Task: estimate the SevenNet-l3i5 (machine-learned potential) result for monoclinic ordered NaCl0.8Br0.2(110) surface (No. 12) (11.4 Å thin film).
Answer: γ_surf 0.35 J/m^2

Q: What does PBEsol give for the (100) surface of InMnF3 (C2/m) (16.2 Å film) (remark: not the ground state)?
A: The γ_surf is 0.19 J/m^2.